1. gaseous LuMe⁺, doublet, cation of: methyllutetium: ωB97X-D3(BJ) Hirshfeld atomic charge of Lu 1.13 e, q_Hirshfeld(CH₃) -0.13 e, Hirshfeld spin density on Lu 0.93, net Hirshfeld spin population (α − β) on Me 0.07
2. gaseous LuCl⁻, doublet, anion of: lutetium monochloride: ωB97X-D3(BJ) (remark: more diffuse functions might bind the anion more) Hirshfeld atomic charge of Lu -0.61 e, Hirshfeld atomic charge of Cl -0.39 e, Hirshfeld spin density on Lu 0.99, Hirshfeld spin density on Cl 0.01
3. gaseous LuMe2, name: dimethyllutetium: ωB97X-D3(BJ) Hirshfeld atomic charge of Lu 0.61 e, Hirshfeld group charge of each methyl ligand -0.31 e, Hirshfeld spin density on Lu 0.90, Hirshfeld spin density on each methyl ligand 0.05